* tetragonal CaLaS2(110) slab in P4/mmm, no. 123, 14.3 Å slab: DFT (r2SCAN) vacuum work function 1.93 eV
* tetragonal Sr2Au3Sn4Ge in P-4m2, no. 115, neutral Sn_{i} center, 30-atom cell, μi = μi(pure element): SevenNet-0 (machine-learned potential) defect formation enthalpy ΔHf 0.77 eV
* tetragonal Pd2In3(100) slab in P4/mbm, no. 127, 3.6 Å slab: hybrid DFT (HSE06) vacuum work function 4.25 eV
* monoclinic Sc4IrBi2 in C2/c, no. 15: hybrid DFT (HSE06) near-Fermi-level density of states (DOS, window half-width ≈ 0.4 eV) 0.533 states/eV per atom
* trigonal Ba3FeBi2O9 in P-3m1, no. 164, neutral O_{i} center, 30-atom cell, μi = μi(pure element): hybrid DFT (HSE06) (remark: doubtful: it includes the strain energy of another functional's geometry) defect formation enthalpy ΔHf 1.34 eV
* tetragonal silica (SiO2) in I-42d, no. 122, Bi_{Si} center, substitution level 1/16: DD-RSH-CAM calculated energy of the lowest unoccupied state relative to the highest occupied state 4.809 eV, net μ_spin per cell 1 μB, largest atomic spin magnetic moment 0.207 μB
* trigonal PtPd2Ag3 in P-3m1, no. 164: r2SCAN+SOC (remark: doubtful: it includes the strain energy of another functional's geometry) formation enthalpy -0.03 eV per atom
* monoclinic Pt5Ni3Cu8 in C2/m, no. 12, Pd_{Pt} center (site 1 of 3), substitution level 1/15: hybrid DFT (HSE06) substitutional energy 0.23 eV
* monoclinic MgAu5Ag2 in C2/m, no. 12, neutral Ag_{Mg} center, 32-atom supercell: DFT (r2SCAN) near-Fermi-level density of states (DOS, window half-width ≈ 0.4 eV) 0.276 states/eV per atom
* tetragonal PdZnIn4(101) slab in P4/mmm, no. 123, 3.7 Å slab: DFT (PBEsol) calculated band gap 0.00 eV
* In2Al3As3Sb2 in I-4m2: hybrid DFT (HSE06) calculated band gap 1.33 eV
* tetragonal FeIr2Pt in I-4m2, no. 119, Co_{Fe} center, substitution level 1/8: DFT (r2SCAN) near-Fermi-level density of states (DOS, window half-width ≈ 0.4 eV) 0.778 states/eV per atom, DOS spin polarization near EF -8.32 %, net μ_spin per cell 28.69 μB, largest atomic spin magnetic moment 3.365 μB